{"formula": "Mg₃Te₂Se", "sg": "#9", "case": "Kᵢ center", "xc": "the study of a defect (r2SCAN+rVV10, against HSE06's band edges)", "defect's formation energy in mid-gap, under the growth that favours it [eV]": 1.42, "interstitial's formation energy in mid-gap, from its element [eV]": 0.36}
{"formula": "TiSc₂O₅", "sg": "#36", "case": "Cu_Ti center", "xc": "the study of a defect (r2SCAN, against HSE06's band edges)", "defect's formation energy in mid-gap, under the growth that favours it [eV]": 1.88}
{"formula": "Ga₂CuAgO₄", "sg": "#187", "case": "Coᵢ center", "xc": "the study of a defect (r2SCAN, against HSE06's band edges)", "defect's formation energy in mid-gap, under the growth that favours it [eV]": 3.91, "interstitial's formation energy in mid-gap, from its element [eV]": 2.46}
{"formula": "magnesium telluride", "sg": "#216", "case": "Oᵢ center", "xc": "the study of a defect (r2SCAN+rVV10, against HSE06's band edges, with one trapped carrier's self-interaction removed)", "defect's formation energy in mid-gap, under the growth that favours it [eV]": 1.82, "interstitial's formation energy in mid-gap, from its element [eV]": -2.27}
{"formula": "ordered Mg₀.₂₅Zn₀.₇₅Te", "sg": "#121", "case": "Li_Zn center", "xc": "the study of a defect (r2SCAN, against HSE06's band edges, with one trapped carrier's self-interaction removed)", "defect's formation energy in mid-gap, under the growth that favours it [eV]": -0.03}
{"formula": "Cd2SnSiP4", "sg": "I-4", "case": "Cu on Cd's site", "xc": "the study of a defect (r2SCAN, against HSE06's band edges)", "defect's formation energy in mid-gap, under the growth that favours it [eV]": 0.32, "defect's formation energy in mid-gap on its cheapest site, under the growth that favours it [eV]": 0.32}
{"formula": "rocksalt barium oxide", "case": "Mgᵢ center", "xc": "the study of a defect (r2SCAN, against HSE06's band edges)", "defect's formation energy in mid-gap, under the growth that favours it [eV]": -0.40, "interstitial's formation energy in mid-gap, from its element [eV]": -0.89}
{"formula": "diindium pentatelluride(II)", "case": "Sᵢ center", "xc": "the study of a defect (r2SCAN+rVV10, against HSE06's band edges)", "defect's formation energy in mid-gap, under the growth that favours it [eV]": 1.13, "interstitial's formation energy in mid-gap, from its element [eV]": 0.48}
{"formula": "Sr₅Sb₂O₂", "sg": "#46", "case": "K_Sr center", "xc": "the study of a defect (r2SCAN+rVV10, against HSE06's band edges, with one trapped carrier's self-interaction removed)", "defect's formation energy in mid-gap, under the growth that favours it [eV]": 0.04, "defect's formation energy in mid-gap on its cheapest site, under the growth that favours it [eV]": 0.04}
{"formula": "Ga₂Ag₂SeS₃", "sg": "#5", "case": "Li_Ga center", "xc": "the study of a defect (r2SCAN, against HSE06's band edges)", "defect's formation energy in mid-gap, under the growth that favours it [eV]": 1.31, "defect's formation energy in mid-gap on its cheapest site, under the growth that favours it [eV]": 1.31}
{"formula": "SnHgCu₂Se₂S₂", "sg": "#5", "case": "Cuᵢ center", "xc": "the study of a defect (r2SCAN, against HSE06's band edges)", "defect's formation energy in mid-gap, under the growth that favours it [eV]": 0.63, "interstitial's formation energy in mid-gap, from its element [eV]": 0.54}
{"formula": "anatase TiO2", "sg": "I41/amd", "case": "interstitial Ni", "xc": "the study of a defect (r2SCAN, against HSE06's band edges)", "defect's formation energy in mid-gap, under the growth that favours it [eV]": -1.06, "interstitial's formation energy in mid-gap, from its element [eV]": -1.06}
{"formula": "trigonal tellurium", "case": "Hᵢ center", "xc": "the study of a defect (r2SCAN+rVV10, against HSE06's band edges)", "defect's formation energy in mid-gap, under the growth that favours it [eV]": 1.61}
{"formula": "Cu2In2Te3S", "sg": "C2", "case": "interstitial N", "xc": "the study of a defect (r2SCAN+rVV10, against HSE06's band edges)", "defect's formation energy in mid-gap, under the growth that favours it [eV]": 3.41, "interstitial's formation energy in mid-gap, from its element [eV]": 2.38}
{"formula": "SnSi₂O₆", "sg": "#15", "case": "Sᵢ center", "xc": "the study of a defect (r2SCAN, against HSE06's band edges)", "defect's formation energy in mid-gap, under the growth that favours it [eV]": 3.94, "interstitial's formation energy in mid-gap, from its element [eV]": 3.94}
{"formula": "ordered Cd₀.₇₅Zn₀.₂₅Te", "sg": "#121", "case": "Agᵢ center", "xc": "the study of a defect (r2SCAN, against HSE06's band edges)", "defect's formation energy in mid-gap, under the growth that favours it [eV]": 0.81, "interstitial's formation energy in mid-gap, from its element [eV]": 0.81}
{"formula": "Bi₃O₂Se₃", "sg": "#139", "case": "Nᵢ center", "xc": "the study of a defect (r2SCAN+rVV10, against HSE06's band edges)", "defect's formation energy in mid-gap, under the growth that favours it [eV]": 3.68, "interstitial's formation energy in mid-gap, from its element [eV]": 2.65}
{"formula": "Al₂SiTe", "sg": "#122", "case": "Ge_Te center", "xc": "the study of a defect (r2SCAN, against HSE06's band edges)", "defect's formation energy in mid-gap, under the growth that favours it [eV]": 1.33}
{"formula": "ordered InSb₀.₁₂₅As₀.₈₇₅", "sg": "#216", "case": "Pᵢ center", "xc": "the study of a defect (r2SCAN+rVV10, against HSE06's band edges)", "defect's formation energy in mid-gap, under the growth that favours it [eV]": 2.77, "interstitial's formation energy in mid-gap, from its element [eV]": 2.46}
{"formula": "ordered Ta₀.₅Nb₀.₅O₂", "sg": "#12", "case": "Feᵢ center", "xc": "the study of a defect (r2SCAN, against HSE06's band edges)", "defect's formation energy in mid-gap, under the growth that favours it [eV]": 3.08, "interstitial's formation energy in mid-gap, from its element [eV]": 3.08}
{"formula": "γ-tellurium dioxide", "sg": "#19", "case": "Liᵢ center", "xc": "the study of a defect (r2SCAN, against HSE06's band edges, with one trapped carrier's self-interaction removed)", "defect's formation energy in mid-gap, under the growth that favours it [eV]": 0.81, "interstitial's formation energy in mid-gap, from its element [eV]": -2.15}
{"formula": "Mg5Te4Se", "sg": "P3m1", "case": "Bi on Te's site", "xc": "the study of a defect (r2SCAN+rVV10, against HSE06's band edges)", "defect's formation energy in mid-gap, under the growth that favours it [eV]": 1.38}
{"formula": "Re₆Tl₅Se₈Cl₇", "sg": "#161", "case": "As_Se center", "xc": "the study of a defect (r2SCAN+rVV10, against HSE06's band edges)", "defect's formation energy in mid-gap, under the growth that favours it [eV]": 0.50}
{"formula": "Ti₈SrBa₇O₂₄", "sg": "#107", "case": "Y_Ti center", "xc": "the study of a defect (r2SCAN, against HSE06's band edges, with one trapped carrier's self-interaction removed)", "defect's formation energy in mid-gap, under the growth that favours it [eV]": 0.23}